{"compound": "a-In–Ga–Zn–O with cation ratio In:Ga:Zn = 5:1:6", "system": "metal with a share of the trapped electrons at an O vacancy holding one H (charge -1; with two electrons trapped on metals)", "method": "HSE06 ΔSCF on r2SCAN geometries", "remark": "not checked against measurements; a learned potential made the glass; most sites may ionize in a larger cell; most sites are probably less stable than at charge +1", "1-sigma scatter of the Zn 2p core-electron binding energy shift (ΔCEBE) across 5 sites where the atom concerned is zinc [eV]": 0.19}
{"compound": "reaction Al(CH3CH(CH3)O)(N(CH3)2)2* → Al(N(CH3)2)2* + CH3CH(CH3)O* on Al-terminated γ-TiAl(110)", "method": "harmonic transition-state theory on r2SCAN+rVV10//rev-vdW-DF2", "remark": "the same calculation in rev-vdW-DF2 missed its lab check on barriers; the slab's lower magnetic state isn't used", "lg(k_fwd/s⁻¹) at 200 °C": 4.6, "lg(k_fwd/s⁻¹) at 300 °C": 6.2, "lg(k_fwd/s⁻¹) at 400 °C": 7.3, "lg(k_rev/s⁻¹) at 300 °C, site-normalised, unit coverages": 5.6, "log10 of the probability of reaction per surface impingement from the gas at 300 °C": 0.0}
{"compound": "methylated amorphous SiO₂ as a model for SiOCH, with 2.8 Si–CH₃ nm⁻² and 1.4 OH nm⁻²", "system": "GeCl4 adsorbed, A = 1.45 nm² per cell", "method": "rev-vdW-DF2//r2SCAN+rVV10", "remark": "not checked against measurements; one patch of a glass that a learned potential made; the slab may have a lower form", "molecular ΔE_ads (negative for binding) [eV]": -0.42}
{"compound": "a-In–Ga–Zn–O with cation ratio In:Ga:Zn = 1:2:1", "system": "O atom (bonded to 1 In, 1 Ga and 1 Zn; 2.92 Å from the defect) at an O vacancy holding one H (charge -1; as H on metal; the missing O was bonded to 1 Ga and 3 Zn; nearest metals Zn at 1.7 Å, Zn at 1.8 Å, Zn at 2.3 Å, Ga at 2.8 Å and In at 3.5 Å)", "method": "r²SCAN", "remark": "such values missed their lab check; a learned potential made the glass; metals trap two of the electrons, and in HSE06 such forms are almost never as stable as charge +1", "C_Q(¹⁷O) [MHz]": 5.41, "electric field gradient asymmetry parameter": 0.17}
{"compound": "gas-phase reaction Ir(EtCp)(cod) → IrH(cod) + cyclo[C(CHCH3)CHCHCHCH]", "system": "cod: 1,5-cyclooctadiene", "method": "transition-state theory on CCSD(T)//PBE0-D3(BJ) with Lindemann falloff", "remark": "the same calculation in ωB97M-V missed its lab check on main-group rates; the saddle lies below the separated products", "log10 of the rate constant in s⁻¹ at 300 °C in 100 Pa of N₂": -16.2}
{"compound": "Mo3Al", "space_group": "Pm-3n", "system": "free-standing 0.75 nm thick (111) film, 11 atomic layers, both faces Al-terminated, 300 K, current along [10-1]", "method": "PBEsol + non-self-consistent spin-orbit coupling on rescaled r2SCAN geometries", "remark": "not checked against measurements", "ballistic conductance per unit width at E − E_F = -0.2 eV [G₀/nm]": 2.38, "ballistic conductance per unit width at E − E_F = -0.1 eV [G₀/nm]": 2.04, "ballistic conductance per unit width at E − E_F = +0.1 eV [G₀/nm]": 3.16, "ballistic conductance per unit width at E − E_F = +0.2 eV [G₀/nm]": 2.43}
{"compound": "the reaction Mo(C6H6)2* → Mo(C6H6)* + C6H6* on Si-terminated Mo3Si(110)", "method": "RPBE//rev-vdW-DF2", "remark": "the path may rise further; only an estimate, as no saddle converged", "intrinsic activation energy of the surface step, from the adsorbed reactant [eV]": 2.04, "energy of the activated complex relative to the reactant in the gas phase [eV]": 2.01}
{"compound": "4H-SiC (0001̄) surface with the remaining sites H-covered", "system": "reaction H(g) + CH3* → CH2* + H2(g) (abstraction by a radical) at a surface C atom, C-H at a neighbouring site, 0.98 nm² periodic surface cell", "method": "ωB97M-V//r2SCAN+rVV10 with a CCSD(T) cluster correction", "remark": "not checked against measurements", "binding energy before reaction (negative if bound) [eV]": 0.01, "reaction energy with both reactants and products at infinite separation [eV]": -0.28, "reaction energy excluding product desorption (separated reactants to adsorbed products) [eV]": -0.34, "energy needed to release the adsorbed product into the gas phase [eV]": 0.06}